With r2SCAN+rVV10, we obtain for the reaction O-SiH(NMe2)(OH)* + H2O → O-SiH(OH)2* + HNMe2 (co-reactant's ligand exchange; following O-H* + SiH(NMe2)3 → O-SiH(NMe2)2* + HNMe2 and then O-SiH(NMe2)2* + H2O → O-SiH(NMe2)(OH)* + HNMe2; the grafted Si is bonded to one O of the surface) on α-cristobalite SiO$_2$(101) with a single-silanol surface concentration of 4.9 × 10¹⁴ cm⁻² (A$_{cell}$ = 1.63 nm²) (remark: this method missed its lab check on barriers; a higher saddle may lie on the way; the by-product is still bonded) a reverse barrier from the adsorbed products of 0.20 eV. With LAK on r2SCAN geometries, we obtain for an O atom (bonded to 2 In and 2 Ga at 1.87 to 2.46 Å) in amorphous phase of In-Ga-Zn-O with 3:2:1 cation stoichiometry (quenched sample no. 3, free of defects) (remark: such values missed their lab check; a learned potential made the glass; the sign means little, as η is near 1) a ¹⁷O C_Q of 3.25 MHz. With rev-vdW-DF2//r2SCAN+rVV10, we obtain for the etch step *Ge + *OH + HBr(g) → *Ge-Br + H2O(g) (HBr turning OH into H2O; once the site has reacted with 1 HBr) on clean rutile GeO$_2$(110) surface (A$_{cell}$ = 1.07 nm²) (remark: not checked against measurements; a better way to the gas may need less; sensitive to the slab's thickness) a desorption energy of the gas-phase product of 2.00 eV. Calculations on the surface reaction SiH$_2$Cl$_2$* → SiHCl$_2$* + H* over PtSi(011), Si-terminated, axes b < a < c, with a preadsorbed Si density of 15.8 per nm² (slab cell with a surface area of 1.58 nm²) with harmonic transition-state theory on RPBE//rev-vdW-DF2 (remark: the search may have missed a lower arrangement of the layer) yield a log10 of the reactive sticking probability at 300 °C of -12.1. Calculations on a Zn atom (neighbours O at 1.94, 2.01 and 2.05 Å; H at 1.64 Å; nearest metal In at 3.10 Å; 1.64 Å from the defect) at an O vacancy with one H 4.0 Å away (charge -1; as H on metal; the missing O was bonded to 2 In and 2 Zn; the metals nearest to the vacant site are Ga at 1.6 Å, In at 1.6 Å, Zn at 2.1 Å, Ga at 3.2 Å and Zn at 3.4 Å) in amorphous phase of In-Ga-Zn-O with 3:1:1 cation stoichiometry with LAK on r2SCAN geometries (remark: such values missed their lab check; a learned potential made the glass; it may ionize in a larger cell; metals trap two of the electrons, and in HSE06 such forms are almost never as stable as charge +1; the sign means little, as η is near 1) yield a ⁶⁷Zn quadrupole coupling constant (C_Q) of 19.0 MHz and an asymmetry parameter of the nuclear quadrupole interaction of 0.91. With DD-r2SCAN, we obtain for substitutional F on the C site complexed with substitutional Mg on the Si site in 4H-carborundum (lowest-energy configuration for each charge state) (remark: its two charges lie on unlike sites or axes; not checked against measurements) a (-/+) thermodynamic transition level above the valence band edge of 2.03 eV, a pressure derivative of the (+1/-1) level position above the valence-band maximum of 4 meV/GPa and a pressure coefficient of the (+1/-1) transition level relative to the conduction band, as depth below the CBM of -2 meV/GPa. Calculations on a short-circuited capacitor of tetragonal P42/nmc ZrO$_2$(100) with Ta-terminated TaN(111) electrodes (8 cation planes thick, clamped to the polar phase's lattice, pseudocubic indices, fourfold axis in the plane along the polar phase's long axis, rock-salt TaN strained to fit the film, abrupt single-domain model, at the wider of its two interfaces) with r2SCAN+rVV10 (remark: not checked against measurements; an electrode reconstructed) yield an interplanar distance from the film's interfacial cation layer to the nearest electrode plane of 2.70 Å, a vertical buckling in the electrode's terminating layer at the interface of 0.15 Å, a Bader charge per unit area of the electrode half nearer the interface of 4.46 e/nm², a Bader atomic charge averaged over the film's outermost O atoms of -1.36 e and a max. height of film O above the film's terminating cation layer of 1.54 Å. Calculations on substitutional Be on the Ga site complexed with substitutional Mn on the Ga site in gallium(III) nitride (GaN) (charge -1, spin 2, about Cs symmetry, nucleus: Ga with 4 N at 1.95 to 1.96 Å, 3.18 Å from the atom with the most spin) with PBEsol on HSE06 geometries (remark: the isotropic part lacks core polarization) yield a ⁶⁹Ga isotropic hyperfine coupling of 12.8 MHz and a dipolar hyperfine coupling T(⁶⁹Ga) (A∥ = A$_{iso}$ + 2T) of 0.75 MHz. With rev-vdW-DF2, we obtain for bond scission SiH$_3$CH$_3$* → SiH$_2$CH$_3$* + H* on Ru/Si-terminated CsCl-structure RuSi(110) bearing 6.2 coadsorbed CO per nm² (slab cell with a surface area of 0.97 nm²) a Si–H distance in the transition state, breaking bond of 3.36 Å, a ν$_{imag}$ of the transition state (magnitude, slab frozen) of 406 cm⁻¹, a net Bader charge of the adsorbate at the transition state of -0.21 e and a ΔZPE‡ (forward) of -0.05 eV. Calculations on the reaction Zr(N(CH3)2)3(Cp)* → Zr(cyclo[CCHCHCHCH])(N(CH3)2)3* + H* on Si-terminated ZrSi2(021) (axes c < a < b) with harmonic transition-state theory on RPBE//rev-vdW-DF2 yield a log10(k$_{rev}$/s⁻¹) at 300 °C, per site at unit coverages of 0.6 and a log10 of the reactive sticking probability at 300 °C of -23.0. Calculations on an added Sn atom (bonded to 6 O at 1.92 to 2.28 Å; 2.3 Å into the amorphous InGa3Zn2O8 from the interface) at Sn on Ga's site with added H (charge +2; 2.3 Å into the amorphous InGa3Zn2O8 from the interface) in a stack of amorphous HfO2 on amorphous InGa3Zn2O8 with HSE06 ΔSCF (remark: atoms' shifts narrowly missed their lab check; one small model of the interface; includes a wider rearrangement of the stack; atoms move off their sites) yield a Sn 3d5/2 core-electron binding energy (CEBE) relative to E$_v$ of amorphous InGa$_3$Zn$_2$O$_8$, after one-point calibration to experiment of 484.29 eV. With DFT-PBEsol, we obtain for the band of the Si-Br stretch of Br bonded to Si (mixed with the motion of the slab's own bonds; one mode per cell) at the reacting site before the step Br* + H* → HBr(g) (at the two atoms of one dimer (Si-Br and Si-H)) on otherwise clean Si(001)-(2×1) surface (2.4 nm² per periodic cell) a harmonic frequency of 424 cm⁻¹. Calculations on wz-CdSe (P6_3mc) with In substituting on 6.25% of the Cd sites, 1.1×10²¹ cm⁻³ (periodically arranged neutral impurities, cell dimensions from r2SCAN+rVV10 for the undoped crystal, no spin-orbit interaction) with TASK on r2SCAN geometries (remark: not checked against measurements) yield a mean energy of the In s level in the conduction band (above the valence band edge) of 2.94 eV, a bottom of the In s level in the conduction band (above the valence band edge) of 2.24 eV, a top of the In s level in the conduction band (above the valence band edge) of 3.21 eV, a filling of the In s level in the conduction band of 34 % and a share on In of the In s level in the conduction band of 34 %. Calculations on a single Co adatom on clean RuAl(110) (prior to any reaction with the substrate) with DFT-PBEsol (remark: the same calculation in r2SCAN+rVV10 missed its lab check) yield a −E$_{ads}$, relative to the free atom (positive for stable adsorption) of 4.72 eV. Calculations on the V_Ni–P complex in Ni$_2$Al$_3$ in P-3m1, trigonal (P adjacent to 8 Al and 3 Ni, including the cost of creating the Ni vacancy, relative to gas-phase P2 and pure nickel) with PBEsol on rescaled r2SCAN geometries (remark: not checked against measurements) yield an E$_{sol}$ (no ZPE) of 0.74 eV and a solution energy with zero-point vibrational energy (ZPVE) evaluated at the r2SCAN level of 0.75 eV. With DFT (r2SCAN), we obtain for a Ga atom (bonded to 4 O; 3.08 Å from the defect) at an O vacancy holding one H (charge -1; as H on metal; the missing O was bonded to 1 In and 2 Ga; nearest metals Ga at 1.6 Å, In at 1.7 Å, Ga at 2.1 Å, Ga at 3.2 Å and Ga at 3.8 Å) in amorphous In-Ga oxide (In:Ga = 1:2) (remark: not checked against measurements; a learned potential made the glass; metals trap two of the electrons, and in HSE06 such forms are almost never as stable as charge +1; without the cell's charged background, about 0.2 eV higher per unit of positive charge; with the core hole its sign may differ) a Ga 1s XPS binding energy shift (initial-state approximation) referenced to the mean of all Ga sites in the defect-free film of -0.12 eV and a change in the atom's initial-state Ga 1s binding energy on introducing the defect of -0.04 eV. Calculations on the reaction AlMe2(OiPr) → AlMe(OiPr)* + Me* (dissociative adsorption) on bare (-111) surface of monoclinic HfO$_2$ (A$_{cell}$ = 1.31 nm²) with r2SCAN+rVV10 yield a saddle-point distance R(Al···O) of the bond formed in the reaction of 1.77 Å, a saddle-point distance R(C···Hf) of the bond formed in the reaction of 2.38 Å and a saddle-point distance R(Al···C) of the bond broken in the reaction of 2.39 Å. With transition-state theory on rev-vdW-DF2//r2SCAN+rVV10, we obtain for the reaction GeH4(g) → GeH3* + H* (dissociative adsorption) at the two atoms of one dimer (bare As and bare As) on bare GaAs(001)-c(4×4) (β structure) (dimer at the centre of its block, simulation cell of 1.28 nm²) (remark: r2SCAN+rVV10 missed its lab check on barriers) a decadic logarithm of the rate per available site in 1/s, from the gas phase over the barrier, at 1 Torr and 400 °C of -7.2, a decadic logarithm of the rate per available site in 1/s, from the gas phase over the barrier, at 1 Torr and 550 °C of -5.3, a decadic logarithm of the rate per available site in 1/s, from the gas phase over the barrier, at 1 Torr and 700 °C of -3.9 and a lg(k/s⁻¹), adsorbed state → TS, at 400 °C of 0.5. Calculations on a surface O atom (bonded to H and Zn; accepting an H bond from O; 0.6 Å above the adsorbate-free surface's top heavy atom) beside the adsorbed product of the step OH* + H2O2 → OOH* + H2O on hydroxylated wurtzite ZnO(0001), with 5.6 bridging OH per nm² (coverage 0.92 per nm²) with r2SCAN ΔSCF on r2SCAN+rVV10 geometries (remark: the slab has an unscreened polarization field; the product may have lower forms) yield a ΔBE_final(O 1s) vs. substrate peak of 1.36 eV. Calculations on substitutional Hf on the In site complexed with a Zn-on-Ga antisite defect in indium gallium zinc oxide (InGaZnO$_4$) in P2/m, monoclinic (Ga and Zn ordered in rows, charge +1, spin 1/2, on the In site with 6 O at a mean 2.19 Å, about Cs symmetry, nucleus: Hf with 7 O at 2.08 to 2.33 Å, part of the defect, 6.18 Å from the atom with the most spin) with PBEsol on HSE06 geometries (remark: not a gapped ground state in this method) yield a site spin magnetisation (Voronoi-cell integration) of 0.000 electrons. Calculations on substitutional Y on the In site in bixbyite indium sesquioxide (In(C2) site, q = +2, without phonon-carrier scattering, n$_{def}$ = 1e20 cm⁻³) with r2SCAN + T-matrix and Boltzmann transport (remark: this method missed its lab check on dopants that give free carriers; the defect's scattering is probably a little low) yield a defect contribution to the mean phonon scattering rate at 0.5 THz of 0.10 ns⁻¹, a defect contribution to the mean phonon scattering rate at 1 THz of 1.6 ns⁻¹, a defect contribution to the mean phonon scattering rate at 1.5 THz of 8.3 ns⁻¹, a defect contribution to the mean phonon scattering rate at 2 THz of 29 ns⁻¹, a defect contribution to the mean phonon scattering rate at 3 THz of 69 ns⁻¹ and a defect contribution to the mean phonon scattering rate at 4 THz of 71 ns⁻¹. With r2SCAN+rVV10, we obtain for an undercoordinated Si atom with three O neighbours near the interface in model 3 of SiO$_2$ on Si(001) (3.6 Å into the amorphous SiO2 from interface 2, total charge 0, reaction: Si-H + NH3 → Si-NH2 + H2) (remark: one path at one site in one model; the reactants have a lower arrangement; not checked against measurements) an E$_{rel}$ of the initial state (ref. charge-neutral passivated site alone and free NH$_3$) of -0.23 eV. With DFT (r2SCAN), we obtain for Cl in an interstitial position in niobium(IV) carbide (NbC) in Fm-3m, cubic (competing low-energy geometry, Cl_C plus the kicked-out C in an off-lattice position, Cl coordination: 6 Nb + 7 C, d(Cl–nearest ideal C site) = 0.12 Å) (remark: not checked against measurements; the small cell strains the interstitial, raising its energy) an energy relative to the most stable r2SCAN site (Cl with 6 Nb and 6 C neighbors, host C displaced off the lattice sites) excluding zero-point energy of 0.09 eV. Calculations on an O atom (bonded to 2 In and 2 Ga; to 1 In and 2 Ga without the defect; 3.64 Å from the defect) at interstitial H (charge -1; as a hydroxyl; nearest metals Ga at 2.4 Å, In at 2.7 Å, In at 2.8 Å, Ga at 2.8 Å and In at 3.0 Å) in a-In-Ga-O (cation ratio In:Ga = 2:1) with DFT (r2SCAN) (remark: such values missed their lab check; a learned potential made the glass; it may ionize in a larger cell; metals trap two of the electrons, and in HSE06 such forms are almost never as stable as charge +1) yield a ¹⁷O C_Q of 3.69 MHz and an asymmetry parameter of the nuclear quadrupole interaction of 0.48.